Simulation summary

compound  space group  case  theory  result  experiment
ordered Ga0.5Al0.5N  R3m  -  GW (G0W0@PBE)  computed E_gap 3.86 eV  -
indium nitride  P-6m2  -  HSEsol  computed E_gap 0.00 eV  InN (phase not stated): band gap = 0.7 eV (approximate, revised value)
ordered Si0.5Sn0.5  Fm-3m  -  GFN1-xTB (tight binding)  energy difference ΔE with respect to the Pmm2 phase -104.2 meV/atom  -
ordered Zr0.5Ti0.5VCo2Si2  Pm  +1% (001) biaxial strain  PBE  longest center-to-vertex distance in the Si coordination polyhedron 2.723 Å; perpendicular strain ε⊥ along the (001) normal -0.769 %  -